Calculated properties

DFT-LDA run on scotlandite (PbSO3), (0 1 0) surface plane, 10.6-Å-thick slab finished: electron affinity = 3.4 eV
HSE06 hybrid DFT run on HfTiMoNi (space group P4mm), (110) surface, 9.0 Å film (remark: doubtful: it includes the strain energy of another functional's geometry) finished: surface energy = 2.2 J/m²
HSE06 hybrid DFT run on ZrTe2 (1 0 0) (space group C2/m), 9.5-Å-thick slab (remark: doubtful: it includes the strain energy of another functional's geometry) finished: surface energy = 0.4 J/m²
DFT-LDA run on CsUAgSe3 (1 1 0) (space group Cmcm), 12.1-Å-thick slab finished: net moment = 0.3 μB per atom
r2SCAN meta-GGA run on Zr4AsN2S (space group P-6m2) finished: lattice constant a = 3.428 Å, lattice constant c = 12.11 Å, density = 6.737 g/cm³, mean distance to the nearest neighbour = 2.404 Å, shortest distance between two atoms = 2.302 Å
PET-OMAD-S (machine-learned potential) run on LaAuAl5Ga (space group P4mm) finished: volume = 19 Å³ per atom
HSE06 hybrid DFT run on CoCu (11-20) (space group R-3m), 3.7-Å-thick slab finished: density of states within about 0.2 eV of the Fermi level = 0.234 states/eV per atom, largest spin moment on one atom = 2.151 μB
MACE-MPA-0 (machine-learned potential) run on BaLaPd2Sb2 (space group P-3m1) finished: elastic constant C44 = 26.19 GPa, Poisson's ratio (Hill average) = 0.315, longitudinal speed of sound in a polycrystal = 3.544 km/s, transverse speed of sound in a polycrystal = 1.843 km/s, elastic Debye temperature = 202.7 K
SG4 run on Ca2IrCuN (space group P4/mmm), V_Ca⁰ defect, 30 atoms per supercell finished: density of states within about 0.4 eV of the Fermi level = 0.396 states/eV per atom
DFT (PBEsol) run on ZrPt7Si2 (space group I4/mmm) finished: bulk modulus = 240 GPa
PET-MAD-S 1.6 (machine-learned potential) run on Cd2Zn2S3Te (space group Pm), Ga substituting for Zn (next to 3 S and 1 Te), 1 in 8 finished: substitution energy = 1.0 eV
DFT (PBEsol) run on Co8N (1 1 1) (space group Fm-3m), 16.4-Å-thick slab finished: density of states within about 0.2 eV of the Fermi level = 1.052 states/eV per atom, spin polarisation near the Fermi level = -49.01 %, largest spin moment on one atom = 1.970 μB